Simulation summary

r²SCAN and r²SCAN+rVV10 predicts that Al2TeSe2 (I41md) (remark: signs depend on the cell's orientation) has a clamped-ion electro-optic coefficient r51 of 0.12 pm/V and a clamped-ion electro-optic coefficient r13 of 0.12 pm/V.

DFT (r2SCAN) gives BaSi6ON8 (Imm2) (remark: signs depend on the cell's orientation) a clamped-ion electro-optic coefficient r51 of 0.12 pm/V and a clamped-ion electro-optic coefficient r13 of 0.12 pm/V.